DFT results

Formula, Space group, Theory, Calculated band gap [eV]
ordered MgSn0.5Ge0.5O3, "R3, rhombohedral", HSE06@PBE, 4.62